Calculated properties

formula  space group  system  theory  remark  result
trigonal Al2N3Sc  P3m1, trigonal  neutral Al vacancy defect (site 2 of 4), 48-atom cell  DSH  doubtful  computed largest energy gap near the Fermi level 2.229 eV
Cd2Zn2SeTe3  Pm  -  r2SCAN+D4  -  computed largest energy gap near the Fermi level 1.286 eV; computed energy gap between occupied and unoccupied states 1.286 eV
tetragonal In6YZn  P4/mmm, tetragonal  Al substitutional on In (site 1 of 2), 1 in 24  HSE  doubtful: it includes the strain energy of another functional's geometry  substitutional energy 0.3 eV
InGaSb2  Pmc21  (010) surface, 7.7 Å film  r²SCAN  -  CBM depth below vacuum 4.0 eV
tetragonal CuMg3Rh2  P4/mmm, tetragonal  (110) facet, 8.9 Å film  r²SCAN  -  density of states within about 0.2 eV of the Fermi energy 0.475 states/eV per atom
Ca3Sn  P63/mmc  -  HSE  doubtful: it includes the strain energy of another functional's geometry  formation energy per atom -0.5 eV per atom
ZrVI6  P-31m  Br substituting for I, 1 in 18  r²SCAN  not the ground state; doubtful: it includes the strain energy of another functional's geometry  substitutional energy -0.6 eV
monoclinic C6MoN2Ti6V  Pm, monoclinic  -  GGA-PBEsol  -  computed bandgap energy 0.0 eV